First-principles data

Crystal & Symmetry & System & Theory & Result \\
\hline
Hg$_{3}$SnO$_{2}$F$_{6}$ & P$\bar{3}$m1 & (11$\bar{2}$2)-oriented surface & HSE06, as a correction to r2SCAN+rVV10 & ionisation energy by HSE06 at the most stable face 8.76 eV; electron affinity by HSE06 5.41 eV \\
Mg$_{4}$ReIn$_{8}$Sn$_{3}$As$_{16}$ & I$\bar{4}$m2 & - & r2SCAN+rVV10 & shear modulus 26 GPa; Young's modulus 67 GPa \\
Bi4As2Se3 & P-3m1 & - & HSE06 hybrid DFT & calculated least direct gap 0.61 eV \\
GaAlN2 & P3m1 & ion: Cu, by: interstitial, directions: 3 & HSE06 (on a learned potential's structures, which DFT didn't relax again where its forces were small, with any size correction from that potential's own relaxations, and in HSE06's lattice) & migration barrier for interstitial Cu in all three directions, by HSE06 1.3 eV \\